Ti2Te2P, two-dimensional (2D) nanosheet / SCAN / work function: 5.01 eV
WS2, two-dimensional (2D) nanosheet / LDA / electron affinity: 3.95 eV
cubic BaTiO3 (space group Pm-3m) / LDA (remark: doubtful) / hole effective mass (harmonic mean over directions): 1.161 m0
Ag2CuSn (space group Pm) / PBE / electronic DOS in a window of about ±0.4 eV centered on the Fermi energy: 0.262 states/eV per atom
FeI2, sheet, two layers, parallel, I over I / rev-vdW-DF2 / work function: 5.14 eV
NaLiNb2O6 (space group R3), 2/2 superlattice / PBEsol / theoretical band gap: 3.17 eV
Ti2PdPtGeSi (space group Pmm2), 1 + 1 superlattice / GW (G0W0@PBE) / theoretical band gap: 1.13 eV
ZrTaMo (space group Cmmm), 1/1 superlattice / r2SCAN (remark: doubtful: it includes the strain energy of another functional's geometry) / E_f: 0.09 eV/atom
Cd3ZnTeSSe2 (space group Pm), 3/3 superlattice / mBJ (remark: doubtful: the cells may differ in a second way, such as a distortion that only some of them made, so their differences needn't come from the stated change) / average electron effective mass: 0.19 m0
CoPt2Ni (space group Pmmm) / PBEsol / electronic DOS in a window of about ±0.4 eV centered on the Fermi energy: 1.278 states/eV per atom / spin polarization near E_F: -40.33 % / highest spin magnetic moment among all atomic sites: 1.885 μ_B
H-phase Ti2AlC / SCAN / electronic DOS in a window of about ±0.4 eV centered on the Fermi energy: 0.354 states/eV per atom
Ga2SbBi (space group R3m) / PBEsol / E_f: -0.03 eV/atom
MnPtTeSe (space group Pmma), 1 + 1 superlattice / r2SCAN (remark: not the ground state) / theoretical band gap: 0.00 eV
PdPtTe2Se2 (space group P3m1), 1/1 superlattice / PBEsol / electronic DOS in a window of about ±0.4 eV centered on the Fermi energy: 0.385 states/eV per atom
HfScN2 (space group P4/mmm), 1/1 superlattice / PBEsol / electronic DOS in a window of about ±0.4 eV centered on the Fermi energy: 0.205 states/eV per atom
Hf2S2TeSe (space group P3m1) / optB88-vdW (remark: doubtful: it includes the strain energy of another functional's geometry) / E_f: -1.47 eV/atom